DFT results

At the DFT (r2SCAN) level, LiBaGaAs2 [C2/m] shows an absolute value of eQV_zz/h at the barium nucleus of 30.6 MHz, a position of the highest-frequency peak in the barium NQR spectrum of 16.3 MHz, an EFG tensor eigenvalue V_zz for Ga of -2.14 ×10²¹ V/m², a (V_xx − V_yy)/V_zz at the Ga site of 0.01, an absolute value of eQV_zz/h at the gallium nucleus of 8.85 MHz and a position of the highest-frequency peak in the gallium NQR spectrum of 4.43 MHz. At the r²SCAN+rVV10 level, MnTe2Zn [#115] shows an absolute value of eQV_zz/h at the manganese nucleus of 8.16 MHz, a position of the highest-frequency peak in the manganese NQR spectrum of 2.45 MHz, an EFG tensor eigenvalue V_zz for Te of -10.1 ×10²¹ V/m² and a (V_xx − V_yy)/V_zz at the Te site of 0.87. According to DFT (r2SCAN), Li4O6SbSc [#5] has an absolute value of eQV_zz/h at the antimony nucleus of 16.4 MHz and a position of the highest-frequency peak in the antimony NQR spectrum of 4.55 MHz. At the DFT (r2SCAN) level, NiPt2Zn [#65] shows an absolute value of eQV_zz/h at the zinc nucleus of 6.92 MHz and a position of the highest-frequency peak in the zinc NQR spectrum of 1.95 MHz. According to DFT (r2SCAN), CaAu5Al2 [Immm] has an absolute value of eQV_zz/h at the aluminum nucleus of 9.95 MHz and a position of the highest-frequency peak in the aluminum NQR spectrum of 2.84 MHz. At the r²SCAN+rVV10 level, Cl6CsK3Rb2 [#12] shows an absolute value of eQV_zz/h at the rubidium nucleus of 5.70 MHz and a position of the highest-frequency peak in the rubidium NQR spectrum of 2.89 MHz. At the DFT (r2SCAN) level, VCrC [P21/c] shows an absolute value of eQV_zz/h at the chromium nucleus of 11.0 MHz, a position of the highest-frequency peak in the chromium NQR spectrum of 5.74 MHz, an EFG tensor eigenvalue V_zz for C of 0.49 ×10²¹ V/m² and a (V_xx − V_yy)/V_zz at the C site of 0.82. At the r²SCAN+U level, Cl6CuNaRh [#15] shows an absolute value of eQV_zz/h at the copper nucleus of 114 MHz, a position of the highest-frequency peak in the copper NQR spectrum of 56.8 MHz, an EFG tensor eigenvalue V_zz for Rh of -2.05 ×10²¹ V/m² and a (V_xx − V_yy)/V_zz at the Rh site of 0.06. At the r²SCAN+rVV10 level, CHKN4O [#14] shows an absolute value of eQV_zz/h at the hydrogen nucleus of 0.146 MHz and a position of the highest-frequency peak in the hydrogen NQR spectrum of 0.119 MHz. At the DFT (r2SCAN) level, ordered LaGa0.5Al0.5O3 [#12] shows an absolute value of eQV_zz/h at the gallium nucleus of 1.30 MHz, a position of the highest-frequency peak in the gallium NQR spectrum of 0.719 MHz, an EFG tensor eigenvalue V_zz for Al of -0.104 ×10²¹ V/m², a (V_xx − V_yy)/V_zz at the Al site of 0.49, an absolute value of eQV_zz/h at the aluminum nucleus of 0.370 MHz and a position of the highest-frequency peak in the aluminum NQR spectrum of 0.106 MHz. According to DFT (r2SCAN), Al4CuGa3Sr2 [#115] has an absolute value of eQV_zz/h at the copper nucleus of 15.7 MHz and a position of the highest-frequency peak in the copper NQR spectrum of 7.84 MHz. At the DFT (r2SCAN) level, Ti3NbIn2 [P-3m1] shows an absolute value of eQV_zz/h at the indium nucleus of 46.5 MHz and a position of the highest-frequency peak in the indium NQR spectrum of 7.75 MHz. According to DFT (r2SCAN), LaMgZn5 [#62] has an absolute value of eQV_zz/h at the magnesium nucleus of 1.05 MHz and a position of the highest-frequency peak in the magnesium NQR spectrum of 0.298 MHz. At the DFT (r2SCAN) level, Cu2SbY5 [#140] shows an absolute value of eQV_zz/h at the antimony nucleus of 41.3 MHz and a position of the highest-frequency peak in the antimony NQR spectrum of 12.4 MHz. At the DFT (r2SCAN) level, CuAsS2 [R-3] shows an absolute value of eQV_zz/h at the arsenic nucleus of 144 MHz and a position of the highest-frequency peak in the arsenic NQR spectrum of 73.4 MHz. According to r²SCAN+rVV10, BaCl8Li2Pt [#2] has an absolute value of eQV_zz/h at the barium nucleus of 72.0 MHz and a position of the highest-frequency peak in the barium NQR spectrum of 36.6 MHz. According to DFT (r2SCAN), CuMo3NPt [#198] has an absolute value of eQV_zz/h at the copper nucleus of 9.47 MHz, a position of the highest-frequency peak in the copper NQR spectrum of 4.74 MHz, an EFG tensor eigenvalue V_zz for N of 0.38 ×10²¹ V/m², a (V_xx − V_yy)/V_zz at the N site of 0.00, an absolute value of eQV_zz/h at the nitrogen nucleus of 0.188 MHz and a position of the highest-frequency peak in the nitrogen NQR spectrum of 0.141 MHz. According to r²SCAN+U, Ca2HfMoO6 [#14] has an absolute value of eQV_zz/h at the hafnium nucleus of 1041 MHz, a position of the highest-frequency peak in the hafnium NQR spectrum of 216 MHz, an EFG tensor eigenvalue V_zz for Mo of -12.8 ×10²¹ V/m², a (V_xx − V_yy)/V_zz at the Mo site of 0.20, an absolute value of eQV_zz/h at the molybdenum nucleus of 6.82 MHz and a position of the highest-frequency peak in the molybdenum NQR spectrum of 2.03 MHz. According to DFT (r2SCAN), Hf2Co2Al [Immm] has an absolute value of eQV_zz/h at the cobalt nucleus of 47.3 MHz, a position of the highest-frequency peak in the cobalt NQR spectrum of 10.1 MHz, an EFG tensor eigenvalue V_zz for Al of 4.05 ×10²¹ V/m², a (V_xx − V_yy)/V_zz at the Al site of 0.59, an absolute value of eQV_zz/h at the aluminum nucleus of 14.3 MHz and a position of the highest-frequency peak in the aluminum NQR spectrum of 4.06 MHz. According to r²SCAN+U, CaCrLaO6W [#7] has an absolute value of eQV_zz/h at the lanthanum nucleus of 49.0 MHz, a position of the highest-frequency peak in the lanthanum NQR spectrum of 9.95 MHz, an EFG tensor eigenvalue V_zz for Cr of -2.35 ×10²¹ V/m², a (V_xx − V_yy)/V_zz at the Cr site of 0.74, an absolute value of eQV_zz/h at the chromium nucleus of 8.52 MHz and a position of the highest-frequency peak in the chromium NQR spectrum of 4.63 MHz. At the DFT (r2SCAN) level, O3RuSr [#65] shows an absolute value of eQV_zz/h at the ruthenium nucleus of 211 MHz and a position of the highest-frequency peak in the ruthenium NQR spectrum of 63.3 MHz. At the DFT (r2SCAN) level, Be2Cl6GaNa [#15] shows an absolute value of eQV_zz/h at the beryllium nucleus of 0.349 MHz, a position of the highest-frequency peak in the beryllium NQR spectrum of 0.185 MHz, an EFG tensor eigenvalue V_zz for Ga of -2.76 ×10²¹ V/m², a (V_xx − V_yy)/V_zz at the Ga site of 0.59, an absolute value of eQV_zz/h at the gallium nucleus of 11.4 MHz and a position of the highest-frequency peak in the gallium NQR spectrum of 6.04 MHz. At the DFT (r2SCAN) level, HfSe4Zr2 [#12] shows an absolute value of eQV_zz/h at the zirconium nucleus of 17.1 MHz and a position of the highest-frequency peak in the zirconium NQR spectrum of 5.14 MHz. At the DFT (r2SCAN) level, ZnZr [#62] shows an absolute value of eQV_zz/h at the zinc nucleus of 13.0 MHz and a position of the highest-frequency peak in the zinc NQR spectrum of 3.86 MHz.